First-principles data

With r2SCAN+rVV10, we obtain for a free-standing HfO2 slab (parent phase: polar orthorhombic Pca21, orientation: (111), cation layers: 3) (polar axis: c, surface substitution: one O by 2 F, substitutions per face: 4, cell area: 45 Å²) (remark: not checked against measurements; it may have no barrier to the lower form; only metastable) a mean bond length in cation layer 1 (counted from the polarization's positive face) of 2.088 Å, a mean bond length in cation layer 2 (counted from the polarization's positive face) of 2.121 Å and a mean bond length in cation layer 3 (counted from the polarization's positive face) of 2.090 Å.